{"formula": "Ca₃Mg₃Ni₄O₁₂", "sg": "Cmmm", "xc": "r2SCAN", "net magnetic moment μ [Bohr magnetons per atom]": 0.18}
{"formula": "MnAl₂Ge", "case": "thin (001)-oriented layer, about 8 Å thick (on the ordered crystal's own axes), with Tl for the outermost Al", "xc": "r2SCAN", "net magnetic moment μ [Bohr magnetons per atom]": 0.77}
{"formula": "Cs2NaUCl6", "sg": "Fm-3m", "xc": "r2SCAN", "net magnetic moment μ [Bohr magnetons per atom]": 0.30}
{"formula": "SrCrF₆", "sg": "R3̄m", "xc": "HSE06", "net magnetic moment μ [Bohr magnetons per atom]": 0.25}
{"formula": "CoAg (112̄0)", "sg": "P3m1", "case": "6.7 Å film", "xc": "HSE06", "remark": "doubtful: the cells may be in different spin or electronic states, so their differences needn't come from the stated change", "net magnetic moment μ [Bohr magnetons per atom]": 1.03}
{"formula": "Mn₃Ni₂ (110)", "sg": "P4/mmm", "case": "7.8 Å film", "xc": "r2SCAN", "net magnetic moment μ [Bohr magnetons per atom]": 2.68}
{"formula": "Ti₄In", "case": "thin (010)-oriented layer, about 8 Å thick ({001} on the underlying tetragonal axes), with Sn for the outermost In", "xc": "r2SCAN", "net magnetic moment μ [Bohr magnetons per atom]": 0.51}
{"formula": "Zr₄Fe₃RuCo₁₆", "sg": "P4̄3m", "xc": "SOGGA11", "net magnetic moment μ [Bohr magnetons per atom]": 1.21}